Simulation summary

Task: estimate the DFT (PBEsol) result for orthorhombic Ag₂GeSSe₂(0 1 0) surface (Cmc2₁) (10.7 Å film).
Answer: γ_surf 0.2 J/m^2

Q: What does HISS+SOC give for trigonal InSnSb(11-20) surface (P3m1) (6.4 Å film) (remark: doubtful: it includes the strain energy of another functional's geometry)?
A: The γ_surf is 0.3 J/m^2.

Task: estimate the DFT-LDA result for orthorhombic MgZrRh(0 0 1) surface (Pnma) (8.2 Å film) (remark: doubtful: it includes the strain energy of another functional's geometry).
Answer: γ_surf 1.9 J/m^2

Q: What does WC give for the (110) surface of Ti2Ag5 (I4/mmm) (8.2 Å film) (remark: doubtful: it includes the strain energy of another functional's geometry)?
A: The γ_surf is 1.6 J/m^2.

Task: estimate the r2SCAN meta-GGA result for hexagonal TlCoCl₃(10-10) surface (P6₃/mmc) (5.9 Å film) (remark: doubtful: the reference from which the result counts may be unsound).
Answer: γ_surf 0.1 J/m^2

Q: What does PET-OMat-S (machine-learned potential) give for tetragonal Tl₂MnSiSe₄(1 0 0) surface (I-42m) (11.9 Å film) (remark: not the ground state)?
A: The γ_surf is 0.1 J/m^2.

Task: estimate the DFT (PBEsol) result for monoclinic ordered Cd₀.₈Hg₀.₂O(1 0 0) surface (C2/m) (19.3 Å film).
Answer: γ_surf 1.3 J/m^2

Q: What does r2SCAN meta-GGA give for monoclinic CoGeO₃(0 0 1) surface (7.4 Å film)?
A: The γ_surf is 1.4 J/m^2.

Q: What does vdW-DF2 give for monoclinic Ba₂Zn₂Al(0 1 0) surface (C2/m) (9.9 Å film) (remark: doubtful: it includes the strain energy of another functional's geometry)?
A: The γ_surf is 0.5 J/m^2.

Task: estimate the PET-OMAD-S (machine-learned potential) result for the (11-20) surface of Ba2TlPCl2 (P-6m2) (4.4 Å film).
Answer: γ_surf 0.3 J/m^2

Task: estimate the DFT (PBEsol) result for rhombohedral SrMgPdAg(11-20) surface (R3m) (9.2 Å film).
Answer: γ_surf 0.9 J/m^2

Task: estimate the r2SCAN meta-GGA result for hexagonal HfTaB₄(11-20) surface (P6/mmm) (4.7 Å film).
Answer: γ_surf 3.2 J/m^2

Task: estimate the MS0 result for triclinic Sr₃Zn₃Ga(0 0 1) surface (P-1) (14.6 Å film) (remark: doubtful: it includes the strain energy of another functional's geometry).
Answer: γ_surf 0.7 J/m^2

Q: What does r2SCAN meta-GGA give for monoclinic Ca₂AgCu₂(0 1 0) surface (C2/c) (5.6 Å film)?
A: The γ_surf is 0.8 J/m^2.

Q: What does r2SCAN meta-GGA give for tetragonal NpPd₂Si₂(1 0 0) surface (I4/mmm) (4.0 Å film) (remark: not the ground state)?
A: The γ_surf is 1.5 J/m^2.

Task: estimate the EAM (force field) result for tetragonal Ta₈Pd(1 0 0) surface (I4/mmm) (9.6 Å film).
Answer: γ_surf 2.5 J/m^2

Q: What does DFT-LDA give for rhombohedral BaPd₂Au(10-10) surface (R-3m) (8.0 Å film) (remark: doubtful: it includes the strain energy of another functional's geometry)?
A: The γ_surf is 1.3 J/m^2.

Task: estimate the PET-OMat-S (machine-learned potential) result for the (10-10) surface of LaNiAl4Ge2 (R-3m) (5.9 Å film).
Answer: γ_surf 1.2 J/m^2

Q: What does vdW-DF3-opt1 give for monoclinic Pd₅Au₂Zn₂(1 0 0) surface (C2/m) (11.2 Å film) (remark: doubtful: it includes the strain energy of another functional's geometry)?
A: The γ_surf is 1.7 J/m^2.

Task: estimate the DFT-LDA result for monoclinic Nb₄Au(1 0 0) surface (C2/m) (6.7 Å film) (remark: doubtful: it includes the strain energy of another functional's geometry).
Answer: γ_surf 3.5 J/m^2

Q: What does DFT (PBEsol) give for monoclinic V₃PtN(1 0 0) surface (C2/m) (17.6 Å film)?
A: The γ_surf is 2.7 J/m^2.

Task: estimate the r2SCAN+SOC result for the (110) surface of TiNb (I4/mmm) (8.2 Å film).
Answer: γ_surf 2.0 J/m^2

Q: What does HSE06 hybrid DFT give for CrB-type MnB(1 0 0) surface (5.8 Å film) (remark: doubtful: it includes the strain energy of another functional's geometry)?
A: The γ_surf is 2.6 J/m^2.

Q: What does DFT (PBEsol) give for rhombohedral TiV₂C₂(11-20) surface (R-3m) (10.3 Å film)?
A: The γ_surf is 3.6 J/m^2.

Q: What does MACE-MPA-0 (machine-learned potential) give for monoclinic Ag₃Al(0 0 1) surface (C2/c) (9.4 Å film)?
A: The γ_surf is 0.7 J/m^2.

Q: What does DFT (PBEsol) give for the (010) surface of HfAu5 (C2/m) (7.9 Å film)?
A: The γ_surf is 1.6 J/m^2.

Task: estimate the DFT (PBEsol) result for the (111) surface of Ba2OsH6 (Fm-3m) (4.6 Å film).
Answer: γ_surf 0.4 J/m^2

Q: What does HSE06 hybrid DFT give for the (11-20) surface of TiPd4Al3 (R-3m) (4.3 Å film) (remark: doubtful: it includes the strain energy of another functional's geometry)?
A: The γ_surf is 1.5 J/m^2.

Q: What does DFT (PBEsol) give for trigonal NaIrS₂(10-10) surface (P-3m1) (6.3 Å film)?
A: The γ_surf is 0.9 J/m^2.

Q: What does DFT-LDA give for orthorhombic Y₃AlN(1 1 0) surface (Cmcm) (13.6 Å film) (remark: doubtful: it includes the strain energy of another functional's geometry)?
A: The γ_surf is 1.4 J/m^2.

Task: estimate the DFT-LDA result for rhombohedral PdNi₆(11-20) surface (R-3m) (5.0 Å film) (remark: doubtful: it includes the strain energy of another functional's geometry).
Answer: γ_surf 2.9 J/m^2

Task: estimate the PET-MAD-S 1.6 (machine-learned potential) result for tetragonal W₄Rh₅Zn(1 1 0) surface (P4/mmm) (3.9 Å film).
Answer: γ_surf 3.0 J/m^2